DFT results

HfCu2Se3 (No. 12) was studied in DFT (r2SCAN), where its heat of formation equals -0.86 eV/atom.
MnRbCl3 (No. 127) was studied in BLYP (remark: not the ground state), where its heat of formation equals -1.79 eV/atom. Measurements on MnRbCl3 (hexagonal, hexagonal BaTiO3 type, P63/mmc) find a formation enthalpy of -1.949 eV/atom (298 K, solution calorimetry).
GaPt2SrGe (No. 129) was studied in r2SCAN+D3(BJ), where its heat of formation equals -0.90 eV/atom.
TiBi2SrO6 (No. 146) was studied in DFT (r2SCAN), where its heat of formation equals -2.24 eV/atom.
CdNa2SiSe2S2 (No. 5) was studied in r2SCAN+D3(BJ) (remark: doubtful: it includes the strain energy of another functional's geometry), where its heat of formation equals -1.03 eV/atom.
ZrTaAg (P4/nmm) was studied in DFT-PBEsol, where its heat of formation equals -0.07 eV/atom.
pyrite-type GeN2 (No. 205) was studied in DFT-PBEsol, where its heat of formation equals 0.07 eV/atom.
PdNi5Te4Se4 (Imm2) was studied in DFT (r2SCAN), where its heat of formation equals -0.29 eV/atom.